Calculated properties

Ba2TlTaO6 in Fm-3m by r²SCAN+D3(BJ)-ATM -> maximum zone-centre vibrational frequency of the computational cell 814.0 cm-1
CuNiAuIn₂ in No. 8 by PET-OMat-S (machine-learned potential) -> maximum zone-centre vibrational frequency of the computational cell 218.2 cm-1
ScAlBi₂O₆ in No. 8 by MACE-MPA-0 (machine-learned potential) -> maximum zone-centre vibrational frequency of the computational cell 567.3 cm-1
Rb₂NbSeBr₄Cl in No. 107 by PET-MAD-S 1.6 (machine-learned potential) -> maximum zone-centre vibrational frequency of the computational cell 343.7 cm-1, ΔE_mix vs. I4mm Rb₂NbSeCl₅ and I4mm Rb₂NbSeBr₅ 6.722 meV atom⁻¹
ReAl₅ in No. 38 by PET-OMat-S (machine-learned potential) -> maximum zone-centre vibrational frequency of the computational cell 392.6 cm-1
Ba₂Pd₂TeSe in No. 12 by DFT-r2SCAN -> maximum zone-centre vibrational frequency of the computational cell 159.8 cm-1, ΔE_mix vs. P63/mmc BaPdTe and P63/mmc BaPdSe 9.378 meV atom⁻¹
TaNb2N3 in P-62c by DFT-HSE06 -> maximum zone-centre vibrational frequency of the computational cell 704.5 cm-1, ΔE_mix vs. P6̄2m TaN and P6̄2m NbN -5.445 meV atom⁻¹
Al₄Sb₃P in No. 215 by DFT-PBEsol -> maximum zone-centre vibrational frequency of the computational cell 362.9 cm-1
Ba₃SrNb₂O₉ in No. 164 by r²SCAN+D3(BJ)-ATM -> maximum zone-centre vibrational frequency of the computational cell 836.2 cm-1
La₃Au₃SbP₂H₃ in No. 146 by DFT-r2SCAN -> maximum zone-centre vibrational frequency of the computational cell 1217 cm-1
cubic inverse perovskite Sr₃GeO by MACE-MPA-0+D3(BJ) (machine-learned potential) -> maximum zone-centre vibrational frequency of the computational cell 344.2 cm-1
Rb₂NbF₄ in No. 69 by PET-OMat-S (machine-learned potential) -> maximum zone-centre vibrational frequency of the computational cell 494.4 cm-1
SrTa₂O₆ in No. 55 by DFT-HSE06 -> maximum zone-centre vibrational frequency of the computational cell 888.0 cm-1
HfNbSn in Fmm2 by MACE-MPA-0 (machine-learned potential) -> maximum zone-centre vibrational frequency of the computational cell 147.9 cm-1, ΔE_mix vs. I4/mmm Nb₂Sn and I4/mmm Hf₂Sn -24.58 meV atom⁻¹
CdHg₃Se₄ in No. 215 by DFT-r2SCAN -> maximum zone-centre vibrational frequency of the computational cell 174.5 cm-1, ΔE_mix vs. F4̄3m CdSe and F4̄3m HgSe 4.068 meV atom⁻¹
AgAuCuPSe4 in I-4 by MACE-MPA-0 (machine-learned potential) -> maximum zone-centre vibrational frequency of the computational cell 293.5 cm-1